Simulation summary

compound & space group & theory & volume [A^3/atom] \\
\hline
Nb$_{6}$PbO$_{16}$ & Amm2 & r²SCANh & 12.9 \\